Computed values

Crystal & System & Functional & Remark & Result \\
\hline
rhombohedral LaAlO$_3$ & fluorine–magnesium defect pair ($\mathrm{F_{O}}$–$\mathrm{Mg_{Al}}$), most favourable atomic arrangement for each defect charge & HSEsol & not checked against measurements & transition level above valence band (+2/+1) 0.05 eV \\
cubic diamond (C) & interstitial silver & DFT-HSE06 & a lower state may be missing; not converged with the cell's size; less sure for a partly filled d or f shell; the host's gap may be too narrow; this method missed its lab check & transition level above valence band (0/-1) 2.85 eV; transition level below conduction band (0/-1) 2.45 eV \\
rutile SnO$_2$ & substitutional mercury on the tin site, most favourable atomic arrangement for each defect charge & DFT-r2SCAN & one charge would lose its carrier to a band; not checked against measurements & transition level above valence band (+1/0) -0.02 eV; pressure coefficient of the transition level's height above the valence band (+1/0) 21 meV/GPa; pressure coefficient of the transition level's depth below the conduction band (+1/0) 33 meV/GPa \\
zinc-blende SiGe & substitutional gold on the silicon site, chemically ordered alloy, total spin moment of 2 μ_B in the +1 charge state and 1 μ_B in the 0 charge state & HISS & the spin is unsure; this method missed its lab check & transition level above valence band (+1/0) 0.29 eV; transition level below conduction band (+1/0) 1.06 eV \\